[the RPA on formation and cohesion (on r²SCAN's orbitals)] HfOS [P2₁3]: cohesive energy by the RPA = 6.62 eV per atom, formation energy by the RPA = -2.77 eV per atom
[the RPA on formation and cohesion (on r²SCAN's orbitals)] MnAl2O4 spinel [Fd-3m]: cohesive energy by the RPA = 5.70 eV per atom
[the RPA on formation and cohesion (on r²SCAN's orbitals)] NH₄AlF₄ [P4₂/mbc]: cohesive energy by the RPA = 4.10 eV per atom, formation energy by the RPA = -2.09 eV per atom
[the RPA on formation and cohesion (on r²SCAN's orbitals)] Mg₃Te₂Se [Cc]: cohesive energy by the RPA = 3.05 eV per atom, formation energy by the RPA = -1.23 eV per atom
[the RPA on formation and cohesion (on r²SCAN's orbitals)] Pt₃Si [Pm-3m]: cohesive energy by the RPA = 5.60 eV per atom, formation energy by the RPA = -0.301 eV per atom [observed: Pt3Si (phase not stated): formation enthalpy = -211 kJ/mol (298 K)]
[the RPA on formation and cohesion (on r²SCAN's orbitals)] Pb₃Ir₂ [R-3c]: cohesive energy by the RPA = 4.53 eV per atom, formation energy by the RPA = 0.17 eV per atom
[the RPA on formation and cohesion (on r²SCAN's orbitals)] pyrite-type OsS₂: cohesive energy by the RPA = 5.17 eV per atom, formation energy by the RPA = -0.45 eV per atom [observed: cohesive energy = 5.11 eV per atom (heats of formation), formation enthalpy = -34.9 kcal/mol (298 K)]
[the RPA on formation and cohesion (on r²SCAN's orbitals)] PtSbS [P2₁3]: cohesive energy by the RPA = 4.12 eV per atom, formation energy by the RPA = -0.43 eV per atom
[the RPA on formation and cohesion (on r²SCAN's orbitals)] AlMnZr [Amm2]: cohesive energy by the RPA = 4.24 eV per atom
[the RPA on formation and cohesion (on r²SCAN's orbitals)] Au₄PdMg [C2/m]: cohesive energy by the RPA = 3.34 eV per atom, formation energy by the RPA = -0.32 eV per atom
[the RPA on formation and cohesion (on r²SCAN's orbitals)] ZnCo [P4/mmm]: cohesive energy by the RPA = 2.63 eV per atom
[the RPA on formation and cohesion (on r²SCAN's orbitals)] Mo₂Zr₂C₃ [C2/m]: cohesive energy by the RPA = 7.18 eV per atom